HSE06 at r2SCAN's lattice run on gallium mononitride (GaN), boron-arsenic pair (BGa–AsN), charge state +2, C1 symmetry finished: mean distance from B to 3 N neighbours (for the defect's B) = 1.535 Å